DFT results

HSE06 run on o-hafnium oxide [Pca21, no. 29], Vac_{Hf}-Vac_{O} pair finished: metastable (-1/-2) thermodynamic transition level above the valence band edge = 1.39 eV, metastable (-1/-2) thermodynamic transition level below the conduction band edge = 4.70 eV
r2SCAN with HSE06 band edges run on Ga3AlO6 [P-1], interstitial H, in the growth that favours it most finished: energy of formation for net charge +1 with the electron chemical potential at the VBM = -1.83 eV, energy of formation for net charge -1 with the electron chemical potential at the VBM = 6.47 eV
r2SCAN run on Y3NiZn3Ge2 (yttrium nickel zinc germanide) [P-62m, no. 189], (0001) facet, terminated by Y3Ni over Zn3Ge2 finished: WF = 3.6 eV
r2SCAN run on alpha-alumina, Zr_{Al}-H_{i} pair finished: (+2/0) thermodynamic transition level above the valence band edge = 3.36 eV, (0/-1) thermodynamic transition level above the valence band edge = 6.26 eV, (-1/-2) thermodynamic transition level above the valence band edge = 7.21 eV
r2SCAN+rVV10 with HSE06 band edges run on Cs3Pr2PmS6 [C2/m], Pm vacancy (remark: further charges may be stable) finished: E_ZPL (electron capture, initial charge -2) = 1.54 eV, d_FC (electron capture, initial charge state -2) = 0.55 eV, mean phonon energy ħω for electron capture at q = -2 = 21 meV, lower limit of the Huang-Rhys parameter for electron capture at q = -2 = 26.4, classical barrier height E_b for radiationless electron capture at defect charge -2 = 0.44 eV, photoluminescence peak energy for radiative recombination of a conduction-band electron with the defect in charge state -2 = 0.99 eV
r2SCAN run on Ba4SrAu3 intermetallic [Cc, no. 9], (100) facet, terminated by Ba over Au finished: WF = 2.3 eV
r2SCAN run on AgMnSnS4 (silver manganese tin sulfide) [Imma, no. 74], (110) facet, terminated by a half layer of Ag over S, from the bulk band edges finished: electron affinity χ = 5.6 eV
HSE06 run on X1-lanthanum oxyorthosilicate, O_{i} center finished: (+2/+1) thermodynamic transition level above the valence band edge = 0.50 eV, (+2/+1) thermodynamic transition level below the conduction band edge = 5.73 eV, (+1/0) thermodynamic transition level above the valence band edge = 1.01 eV, (+1/0) thermodynamic transition level below the conduction band edge = 5.22 eV, (0/-2) thermodynamic transition level above the valence band edge = 3.11 eV, (0/-2) thermodynamic transition level below the conduction band edge = 3.13 eV
r2SCAN+rVV10 with HSE06 band edges run on SiS2 (silicon disulfide) [P21/c, no. 14], Vac_{Si} center, in the growth that favours it most (remark: further charges may be stable) finished: energy of formation for net charge +2 with the electron chemical potential at the VBM = 0.43 eV, energy of formation for net charge +1 with the electron chemical potential at the VBM = 1.28 eV, energy of formation for net charge 0 with the electron chemical potential at the VBM = 2.03 eV, energy of formation for net charge -1 with the electron chemical potential at the VBM = 4.66 eV, energy of formation for net charge -2 with the electron chemical potential at the VBM = 7.16 eV, energy of formation for net charge -3 with the electron chemical potential at the VBM = 11.76 eV
r2SCAN with HSE06 band edges run on BaCu2O2 (barium copper oxide) [I41/amd, no. 141], F_{O} center, in the growth that favours it most finished: energy of formation for net charge +1 with the electron chemical potential at the VBM = 1.20 eV, energy of formation for net charge 0 with the electron chemical potential at the VBM = 2.91 eV, energy of formation for net charge -1 with the electron chemical potential at the VBM = 4.84 eV
r2SCAN+rVV10 run on PbSnTe2 [R-3m], (10-11) surface, ending in half a plane of Sn over Te, from the bulk band edges finished: ionization potential (IP) = 4.4 eV
r2SCAN run on O5SZn2 [C2/m, no. 12], (100) facet, terminated by 2 O over Zn finished: mean in-plane tensile surface stress = 1.2 N/m
r2SCAN with HSE06 band edges run on BiIrSe [P213], Ir vacancy (remark: further charges may be stable) finished: (0/-1) thermodynamic transition level above the valence band edge = 0.30 eV, (0/-1) thermodynamic transition level below the conduction band edge = 0.88 eV, (-1/-2) thermodynamic transition level above the valence band edge = 0.45 eV, (-1/-2) thermodynamic transition level below the conduction band edge = 0.73 eV, (-2/-3) thermodynamic transition level above the valence band edge = 0.83 eV, (-2/-3) thermodynamic transition level below the conduction band edge = 0.34 eV
HSE06 run on K4OBr2 [I4/mmm], (101) surface, ending in half a plane of K over Br, from the bulk band edges finished: electron affinity χ = 1.0 eV
r2SCAN with HSE06 band edges run on ClDyMoO4 [C2/m, no. 12], Vac_{Dy} center finished: N_unpaired (excluding 4f, q = +1) = 0.00, N_unpaired (excluding 4f, q = -1) = 0.00, N_unpaired (excluding 4f, q = -2) = 1, N_unpaired (excluding 4f, q = -3) = 0.00
HSE06 run on Ag6O20Te4W3 [C2/c, no. 15], H_{i} center finished: (+1/-1) thermodynamic transition level above the valence band edge = 2.88 eV, (+1/-1) thermodynamic transition level below the conduction band edge = 1.01 eV